Relaxed structures from a DFT study of randomly placed I atoms on Ru sites in Ru (P63/mmc); 6.2 per 100 lattice sites

They can include metastable forms, forms that only their symmetry keeps from distorting, and reference structures, such as a clean host or a free molecule. Many lattices were held, and may come from another functional. Learned potentials proposed many of the starting structures, and made any amorphous part.

A periodic cell (12 I and 180 Ru atoms), relaxed in PBEsol with the lattice free:
192
Lattice="5.4298 -9.4144 -8.6093 10.8394 -0.006 8.6032 -5.4169 -9.4042 8.6063" pbc="T T T"
Ru 5.458 -10.901 -5.405
Ru 4.068 -8.622 -5.449
Ru 6.764 -8.643 -5.444
Ru 5.43 -7.887 -3.361
Ru 4.006 -5.55 -3.35
Ru 5.47 -12.581 -3.257
Ru 9.498 -10.258 -3.296
Ru 3.993 -10.17 -3.338
Ru 6.884 -10.156 -3.347
Ru 2.732 -7.786 -3.345
Ru 8.085 -7.787 -3.346
Ru 2.681 -12.544 -3.196
I 5.45 -10.821 -1.271
Ru 6.873 -13.442 -1.152
I 9.494 -8.523 -1.243
I 2.706 -15.697 -1.112
Ru 4.032 -13.359 -1.137
Ru 1.32 -13.273 -1.081
Ru 8.141 -11.098 -1.115
Ru 10.9 -11.072 -1.115
I 1.449 -8.787 -1.077
Ru 4.046 -8.594 -1.087
Ru 6.812 -8.596 -1.077
Ru 12.276 -8.634 -1.093
I 5.41 -6.313 -1.059
Ru 2.751 -6.195 -1.08
Ru 8.194 -6.198 -1.104
Ru 1.379 -3.844 -1.075
Ru 2.712 -11.088 -1.05
Ru 3.988 -3.847 -1.013
Ru 0.019 -17.242 1.043
Ru 12.267 -10.175 1.029
Ru 14.897 -10.208 1.038
Ru 0.032 -3.105 1.027
Ru 5.4 -3.109 1.011
Ru 2.721 -17.291 1.136
Ru 4.1 -14.978 1.114
Ru 6.842 -15.014 1.083
Ru 1.33 -14.883 1.096
Ru 10.859 -12.669 1.064
Ru 0.009 -12.558 1.113
Ru 8.167 -12.645 1.083
Ru 2.657 -12.549 1.084
Ru 6.764 -10.111 1.143
Ru 8.054 -7.759 1.144
Ru 10.905 -7.761 1.103
Ru 13.546 -7.841 1.067
Ru 1.378 -5.479 1.15
Ru 6.822 -5.484 1.097
Ru 9.499 -5.502 1.089
Ru 2.7 -3.122 1.084
Ru 1.351 -0.773 1.059
I 5.445 -12.66 1.223
Ru 1.365 -10.238 1.173
Ru 3.988 -10.098 1.179
Ru -0.029 -7.889 1.201
Ru 5.408 -7.918 1.186
Ru 2.753 -7.808 1.179
Ru 4.04 -5.459 1.162
I 9.478 -10.33 1.252
Ru -1.394 -13.344 3.142
Ru 4.093 -18.048 3.229
Ru 0.009 -15.68 3.196
Ru 2.727 -15.678 3.172
Ru 5.433 -15.68 3.226
Ru 9.503 -13.352 3.249
Ru 12.137 -13.365 3.209
Ru 1.385 -13.336 3.186
Ru -0.007 -10.957 3.199
Ru 13.523 -10.93 3.179
Ru 12.196 -8.656 3.21
Ru -1.362 -8.635 3.237
Ru 1.355 -8.625 3.243
Ru 0.056 -6.35 3.236
Ru 5.383 -6.331 3.245
Ru 10.846 -6.261 3.24
Ru 13.549 -6.28 3.16
I -1.376 -3.888 3.205
Ru 1.443 -3.935 3.218
Ru 3.99 -3.931 3.246
I 6.777 -3.903 3.246
Ru 9.58 -3.915 3.225
Ru 2.71 -1.579 3.177
Ru 5.405 -1.502 3.218
Ru 8.142 -15.699 3.252
Ru 4.031 -13.362 3.302
Ru 6.843 -13.38 3.325
Ru 2.721 -10.997 3.262
Ru 8.064 -11.034 3.331
Ru 10.893 -11.037 3.275
Ru 5.415 -10.925 3.326
Ru 4.074 -8.615 3.309
Ru 6.789 -8.625 3.302
Ru 9.467 -8.566 3.267
Ru 2.722 -6.266 3.263
Ru 8.171 -6.317 3.256
Ru 5.499 -17.223 5.302
Ru 1.432 -14.949 5.285
Ru 12.166 -14.891 5.32
Ru -2.777 -12.516 5.346
Ru 12.204 -10.246 5.307
Ru -2.712 -7.913 5.319
Ru 10.826 -7.854 5.278
Ru -1.319 -5.53 5.326
Ru 9.432 -5.454 5.324
Ru 12.243 -5.465 5.287
Ru 8.141 -17.253 5.374
Ru 4.099 -14.899 5.381
Ru 6.8 -14.914 5.393
Ru 9.488 -14.914 5.371
Ru 5.425 -12.558 5.374
Ru 8.151 -12.561 5.418
Ru 10.827 -12.574 5.392
I -0.008 -12.527 5.39
Ru 2.788 -12.539 5.377
Ru 4.061 -10.188 5.419
Ru 6.791 -10.184 5.412
Ru 9.49 -10.194 5.363
Ru -1.397 -10.135 5.367
Ru 1.404 -10.127 5.371
Ru 0.011 -7.862 5.39
Ru 2.701 -7.855 5.384
Ru 5.433 -7.838 5.403
Ru 8.143 -7.843 5.406
Ru 1.361 -5.515 5.351
Ru 4.082 -5.496 5.402
Ru 6.773 -5.536 5.442
Ru 2.716 -3.152 5.369
Ru 5.396 -3.135 5.396
Ru 8.174 -3.103 5.436
Ru 10.853 -3.145 5.381
Ru 6.775 -0.774 5.367
Ru 9.479 -18.027 7.511
Ru 8.151 -15.691 7.517
Ru 10.767 -15.7 7.526
Ru 5.462 -15.58 7.52
Ru 4.094 -13.325 7.536
Ru 6.797 -13.342 7.514
Ru 9.496 -13.35 7.526
Ru 10.795 -11.075 7.532
Ru -2.716 -10.967 7.526
Ru 2.671 -11.005 7.463
Ru 5.467 -11.001 7.479
Ru 8.149 -10.968 7.527
Ru -4.109 -8.671 7.52
Ru -1.313 -8.666 7.541
Ru 9.415 -8.676 7.524
Ru 1.375 -8.627 7.53
Ru 4.078 -8.591 7.495
Ru 6.79 -8.633 7.539
Ru 0.097 -6.294 7.523
Ru 2.699 -6.29 7.506
Ru 5.43 -6.291 7.536
I 10.766 -6.088 7.521
Ru 4.074 -3.93 7.527
Ru 6.77 -3.93 7.488
Ru 9.446 -3.823 7.547
Ru 8.13 -1.546 7.511
Ru 10.854 -1.538 7.513
Ru 1.433 -13.269 7.593
Ru -0.003 -10.908 7.572
Ru 8.043 -6.303 7.557
Ru 8.063 -3.098 9.61
Ru 6.78 -14.886 9.686
Ru 9.487 -14.916 9.654
Ru 2.763 -12.559 9.656
Ru 5.479 -12.616 9.667
Ru 8.136 -12.536 9.657
Ru -1.344 -10.187 9.692
Ru 1.289 -10.175 9.701
I 4.096 -10.184 9.662
Ru 6.859 -10.203 9.692
Ru 9.466 -10.203 9.674
Ru 8.14 -7.863 9.688
Ru 0.012 -7.842 9.685
Ru 2.682 -7.791 9.691
Ru 5.472 -7.795 9.701
Ru 4.061 -5.512 9.67
Ru 6.764 -5.507 9.696
Ru 9.44 -5.504 9.711
Ru 6.773 -13.306 11.808
Ru 8.147 -10.984 11.833
Ru 1.376 -8.628 11.829
Ru 6.776 -8.627 11.827
Ru 8.065 -6.363 11.848
Ru 5.404 -6.289 11.841
Ru 5.453 -11.005 11.882
Ru 2.709 -10.908 11.873
Ru 4.073 -8.596 11.901
Ru 4.071 -10.184 13.974
Ru 6.776 -10.19 13.968
Ru 5.437 -7.831 13.991

A periodic cell (12 I and 180 Ru atoms), relaxed in PBEsol with the lattice free:
192
Lattice="-8.1453 9.4112 -4.3071 -2.7079 4.6974 12.8899 10.8568 9.4083 0.0005" pbc="T T T"
Ru -6.754 8.665 -3.328
Ru -5.412 11.001 -3.254
Ru -2.729 10.99 -3.261
Ru -1.36 13.337 -3.266
Ru 2.649 15.683 -3.321
Ru 1.322 18.013 -3.29
Ru -4.063 13.331 -3.238
Ru -0.012 15.683 -3.245
Ru -5.354 7.947 -1.167
I -3.86 5.396 -1.138
Ru -1.222 5.482 -1.085
Ru 1.391 5.494 -1.067
Ru 2.726 7.695 -1.071
Ru -0.032 7.769 -1.098
Ru -2.689 7.947 -1.117
I 4.294 10.145 -1.052
Ru -4.076 10.224 -1.116
Ru -1.435 10.18 -1.114
I 1.167 10.204 -1.063
Ru -6.722 10.282 -1.113
Ru -5.424 12.54 -1.122
Ru -2.713 12.553 -1.094
Ru -0.062 12.645 -1.107
Ru 1.286 14.826 -1.093
Ru -1.377 14.897 -1.103
Ru 3.981 14.855 -1.094
Ru -0.089 17.226 -1.085
I 2.712 17.278 -1.119
Ru -2.622 3.077 -1.036
Ru 6.887 10.115 -1.014
Ru 5.424 12.527 -1.012
Ru 2.627 12.605 -1.043
Ru -1.336 8.628 1.048
Ru -4.009 8.679 1.043
Ru -2.732 10.935 1.001
Ru -8.139 10.959 1.025
Ru -6.746 13.356 0.988
Ru -4.099 13.372 0.969
Ru -1.358 13.363 1.005
Ru 0.025 1.574 1.089
Ru -1.347 3.929 1.081
Ru 1.374 3.912 1.068
Ru -2.568 6.322 1.055
Ru 0.034 6.255 1.09
Ru 2.736 6.259 1.075
Ru 5.426 6.255 1.099
Ru 1.381 8.561 1.116
Ru 6.782 8.594 1.089
Ru -6.826 8.77 1.103
Ru -5.428 11.002 1.054
Ru -0.064 11.013 1.139
Ru 8.18 10.952 1.081
Ru 4.033 13.231 1.1
Ru 6.818 13.196 1.128
Ru 1.329 13.322 1.075
Ru -2.733 15.677 1.06
Ru -0.037 15.689 1.053
Ru 2.545 15.656 1.134
I 5.139 15.86 1.088
Ru -1.373 18.026 1.075
Ru 1.307 18.05 1.141
Ru 4.063 8.558 1.163
Ru 2.726 11.009 1.17
Ru 5.482 10.956 1.18
Ru 0.008 3.138 3.225
Ru -1.233 5.481 3.227
Ru 1.38 5.489 3.204
Ru 4.072 5.496 3.207
Ru -0.008 7.825 3.223
Ru 2.717 7.809 3.235
Ru 5.436 7.827 3.239
Ru -2.683 7.913 3.218
Ru -1.339 10.075 3.179
Ru 1.383 10.139 3.155
Ru -6.742 10.162 3.248
Ru -4.11 10.156 3.215
Ru 4.08 10.166 3.226
Ru 9.48 10.221 3.223
Ru 5.377 12.424 3.236
Ru 8.228 12.427 3.24
Ru -5.423 12.539 3.209
Ru 2.631 12.528 3.207
I -8.139 12.586 3.194
I -2.733 12.57 3.189
Ru 0.035 12.578 3.182
Ru 1.314 14.897 3.233
Ru -4.106 14.972 3.208
Ru -1.354 14.98 3.204
Ru -0.024 17.242 3.215
Ru -2.732 17.255 3.22
Ru 2.698 17.275 3.207
Ru 1.289 19.554 3.24
I -3.872 5.368 3.303
Ru -5.459 7.984 3.27
Ru 6.823 10.157 3.261
Ru 3.952 14.899 3.253
Ru -1.396 3.935 5.342
Ru -0.03 15.679 5.344
Ru -1.383 18.035 5.349
Ru -2.646 6.335 5.436
Ru 0.034 6.265 5.39
Ru 2.71 6.276 5.355
Ru 1.393 8.539 5.375
Ru -4.057 8.637 5.379
Ru -1.364 8.569 5.392
Ru 4.06 8.608 5.381
Ru 2.754 10.893 5.384
Ru 5.459 10.86 5.403
Ru -8.138 10.971 5.387
Ru -5.411 11 5.379
Ru -2.787 10.964 5.425
I 0.036 10.964 5.371
Ru 8.149 10.959 5.394
I 4.053 13.271 5.377
Ru 6.864 13.274 5.43
Ru -9.539 13.356 5.42
Ru -6.748 13.358 5.431
Ru -4.101 13.356 5.438
Ru -1.391 13.442 5.429
Ru 1.31 13.408 5.396
Ru -5.433 15.703 5.377
Ru -2.722 15.684 5.353
Ru 2.609 15.759 5.356
Ru 5.463 15.787 5.39
Ru -4.086 18.035 5.36
Ru 1.362 18.042 5.37
Ru 4.053 18.067 5.371
Ru -0.019 20.395 5.372
Ru -5.403 7.906 7.44
Ru 4.042 14.871 7.421
Ru -0.048 17.236 7.419
Ru 2.744 17.246 7.444
Ru 1.359 19.632 7.438
Ru -1.361 5.562 7.541
Ru 1.398 5.563 7.534
Ru -2.696 7.837 7.548
Ru 0.005 7.843 7.537
Ru 2.717 7.812 7.545
Ru -6.785 10.217 7.514
Ru -4.057 10.194 7.509
Ru 4.068 10.18 7.532
Ru 6.793 10.173 7.549
Ru -2.719 12.547 7.498
Ru -8.13 12.559 7.464
Ru -5.421 12.562 7.512
Ru -6.779 14.925 7.502
Ru -4.086 14.912 7.5
Ru -1.383 14.903 7.517
Ru 1.348 14.9 7.521
Ru 6.818 14.872 7.455
Ru -5.429 17.247 7.52
Ru -2.736 17.254 7.462
Ru -1.366 19.58 7.486
Ru 0 21.942 7.522
Ru 1.401 10.141 7.612
Ru -1.373 10.168 7.58
Ru 2.668 12.478 7.576
Ru 5.478 12.506 7.596
Ru 8.082 12.519 7.557
Ru -0.013 12.554 7.566
Ru -0.036 15.646 9.541
Ru -5.373 11.021 9.573
Ru -2.7 10.965 9.649
Ru 0.008 10.958 9.646
Ru -8.11 11.101 9.587
Ru 4.033 13.235 9.644
Ru -6.785 13.349 9.62
Ru -4.048 13.337 9.626
Ru -1.368 13.299 9.607
Ru 1.348 13.285 9.628
Ru 2.746 15.629 9.587
Ru -2.76 15.716 9.567
I 5.452 15.677 9.611
Ru -1.448 18.026 9.613
I 1.365 18.014 9.633
Ru 4.102 18.053 9.594
Ru -2.626 6.289 9.698
Ru 0.005 6.27 9.683
Ru -1.344 8.614 9.691
Ru 1.37 8.602 9.691
Ru -4.004 8.681 9.655
Ru 5.434 10.947 9.693
Ru 2.734 10.959 9.689
Ru 6.81 13.263 9.697
Ru -1.324 5.517 11.821
Ru -2.69 7.826 11.848
Ru 0.026 7.829 11.811
Ru 1.36 10.175 11.816
Ru 4.077 10.18 11.807
Ru 2.761 12.442 11.835
Ru 5.429 12.513 11.812
Ru 6.858 14.871 11.881

A periodic cell (12 I and 180 Ru atoms), relaxed in PBEsol with the lattice free:
192
Lattice="1.351 -2.3485 12.9369 -12.1976 -7.0493 0.0036 6.7714 -11.7379 -4.3131" pbc="T T T"
Ru -2.716 -17.231 -3.261
Ru -1.358 -14.884 -3.275
Ru 1.267 -14.936 -3.333
Ru -5.415 -17.246 -3.233
Ru -4.071 -14.872 -3.226
Ru -0.078 -12.503 -3.231
I 2.725 -12.533 -3.237
Ru 5.498 -12.508 -3.244
Ru 4.113 -10.117 -3.229
Ru -2.686 -15.677 -1.197
Ru -1.42 -13.333 -1.158
Ru -4.073 -13.242 -1.194
Ru -8.132 -10.905 -1.162
Ru -0.014 -10.913 -1.157
Ru -4.062 -17.998 -1.098
Ru -5.45 -15.677 -1.136
Ru -0.112 -15.644 -1.097
Ru -6.722 -13.33 -1.119
Ru 1.307 -13.225 -1.053
Ru -5.441 -10.96 -1.095
Ru 5.414 -10.958 -1.096
Ru -2.712 -10.945 -1.102
Ru -6.774 -8.601 -1.082
Ru -4.079 -8.605 -1.116
Ru -1.365 -8.581 -1.124
Ru 1.344 -8.616 -1.103
Ru 4.064 -8.589 -1.09
Ru -2.731 -6.277 -1.119
Ru 0.007 -6.264 -1.133
Ru 2.663 -6.292 -1.121
Ru 1.384 -3.914 -1.113
Ru 4.117 -13.225 -1.029
Ru 2.709 -10.914 -1.025
Ru -1.367 -5.528 0.942
Ru -2.686 -3.158 0.921
Ru -2.736 -17.255 1.006
I -4.079 -14.871 1.045
Ru -2.738 -12.49 1.001
Ru -4.104 -10.152 0.984
Ru -9.513 -10.118 1.049
Ru -1.381 -10.075 0.956
Ru -5.451 -7.829 1.048
Ru -2.716 -7.825 1.025
Ru 0 -7.838 1.015
Ru -4.063 -5.522 0.979
Ru 1.29 -5.456 1.014
Ru 0.071 -3.082 0.952
Ru -5.46 -17.292 1.081
Ru -6.844 -14.928 1.061
Ru -1.346 -14.94 1.099
I -8.126 -12.514 1.069
I -0.017 -12.532 1.102
Ru 2.796 -12.501 1.084
Ru 5.412 -12.534 1.095
Ru -5.382 -12.447 1.078
Ru 4.056 -10.156 1.079
Ru -6.728 -10.109 1.058
Ru 1.376 -10.127 1.064
Ru 2.684 -7.924 1.052
Ru -10.833 -7.833 1.07
Ru -8.126 -7.845 1.07
Ru -6.792 -5.474 1.056
Ru 1.334 -14.921 1.157
Ru -1.38 -8.546 3.149
Ru 0.055 -6.301 3.066
I -1.157 -3.778 3.065
Ru -4.097 -18.047 3.19
I -1.369 -18.025 3.234
Ru -5.432 -15.624 3.224
Ru -5.514 -10.956 3.235
Ru 2.688 -10.956 3.228
Ru 5.372 -10.986 3.177
I -2.739 -10.949 3.24
Ru -9.499 -8.612 3.224
Ru -6.758 -8.62 3.228
Ru 1.377 -8.624 3.157
Ru 4.07 -8.605 3.227
Ru -4.107 -8.534 3.202
Ru -2.716 -6.369 3.171
Ru -8.146 -6.272 3.223
Ru -5.47 -6.348 3.202
I -4.272 -3.953 3.214
Ru 1.464 -3.937 3.216
Ru 0.063 -1.446 3.241
Ru 2.683 -15.676 3.277
Ru -2.701 -15.614 3.328
Ru 0.014 -15.574 3.273
Ru -1.341 -13.404 3.327
Ru -6.741 -13.325 3.297
Ru -4.079 -13.305 3.315
Ru 1.396 -13.341 3.347
Ru 4.056 -13.283 3.297
Ru 6.783 -13.284 3.271
Ru -8.124 -10.88 3.279
Ru 0.069 -10.938 3.289
Ru 2.654 -6.288 3.263
Ru -8.181 -12.513 5.309
Ru -8.143 -7.877 5.314
Ru -6.746 -5.471 5.337
Ru -4.028 -19.635 5.414
I -5.432 -17.251 5.377
Ru -6.841 -14.874 5.375
Ru 1.35 -14.883 5.436
Ru 4.034 -14.854 5.438
Ru -4.032 -14.811 5.423
Ru 5.401 -12.59 5.4
Ru -5.389 -12.492 5.383
Ru -0.005 -12.526 5.41
Ru 2.726 -12.516 5.411
Ru 1.406 -10.28 5.413
Ru -9.498 -10.19 5.395
Ru -6.784 -10.173 5.406
Ru 3.983 -10.164 5.386
I 0.086 -8.024 5.393
Ru -2.833 -7.896 5.396
Ru -10.841 -7.82 5.397
Ru -5.437 -7.846 5.415
Ru 2.789 -7.816 5.405
Ru 1.397 -5.435 5.394
Ru 0.075 -3.05 5.45
Ru -2.682 -17.189 5.485
Ru 0.013 -17.204 5.464
Ru -1.355 -14.883 5.453
Ru -2.706 -12.573 5.504
Ru -1.361 -10.246 5.458
Ru -4.111 -10.137 5.463
Ru -4.166 -5.527 5.476
I -1.489 -5.393 5.645
Ru -2.769 -3.026 5.555
Ru -1.355 -18.01 7.548
Ru 2.67 -15.672 7.497
Ru 4.066 -13.285 7.518
Ru 2.716 -10.964 7.547
Ru -4.039 -18.031 7.643
Ru -5.364 -15.684 7.61
Ru -2.714 -15.662 7.584
Ru 0.002 -15.657 7.558
I -6.767 -13.315 7.564
Ru -3.99 -13.322 7.593
Ru -1.355 -13.307 7.584
Ru 1.356 -13.307 7.553
Ru 6.774 -13.301 7.554
Ru -2.716 -10.966 7.564
Ru -0.006 -10.961 7.565
Ru 5.385 -10.967 7.604
Ru -8.153 -10.887 7.556
Ru -5.418 -10.875 7.565
Ru -9.531 -8.685 7.551
Ru -6.752 -8.669 7.57
Ru 4.02 -8.679 7.566
Ru -4.082 -8.618 7.593
Ru -1.405 -8.627 7.633
Ru 1.385 -8.63 7.634
Ru -5.385 -6.283 7.604
Ru 2.633 -6.27 7.556
Ru 1.385 -3.915 7.555
Ru -2.783 -6.317 7.67
Ru 0.069 -6.235 7.694
Ru -1.355 -3.828 7.676
Ru -5.444 -17.231 9.693
Ru -4.085 -14.862 9.698
Ru -1.337 -14.863 9.67
Ru -8.177 -12.502 9.739
Ru -5.383 -12.498 9.732
Ru -2.715 -12.526 9.714
Ru -0.01 -12.508 9.671
Ru 2.658 -12.479 9.687
Ru -9.486 -10.159 9.734
Ru -6.775 -10.183 9.726
Ru -4.075 -10.175 9.717
Ru -1.369 -10.186 9.704
Ru 1.362 -10.196 9.71
Ru 4.047 -10.186 9.703
Ru -2.729 -7.85 9.738
Ru -5.445 -7.846 9.734
Ru -0.018 -7.844 9.711
Ru 2.716 -7.811 9.707
Ru -4.081 -5.488 9.732
Ru -1.371 -5.489 9.706
Ru 1.375 -5.473 9.73
Ru 0.044 -3.113 9.72
Ru -6.792 -14.929 9.793
Ru -8.137 -7.877 9.793
Ru -5.437 -6.29 11.844
Ru -2.719 -6.278 11.838
Ru 0.006 -6.272 11.813
Ru -1.307 -3.923 11.759
Ru 1.369 -3.891 11.825
Ru -8.125 -10.953 11.854
Ru -9.495 -8.615 11.893
Ru -6.776 -8.635 11.886
Ru -4.09 -8.618 11.855
